Task: estimate the PET-OMat-S (machine-learned potential) result for Ag2PbGeTe4 [Ama2] (-1.6% biaxial strain in the (001) plane).
Answer: volume per atom 32 Å3/atom

Task: estimate the PET-MAD-S 1.6 (machine-learned potential) result for BaSnN₃ (barium tin nitride) [Pm-3m] (3 GPa).
Answer: volume per atom 15 Å3/atom

Task: estimate the DFT (PBE) result for GeTi₂O₆ [C222].
Answer: volume per atom 19 Å3/atom

Q: What does SevenNet-0 (machine-learned potential) give for SiSn [F-43m]?
A: The volume per atom is 28 Å3/atom.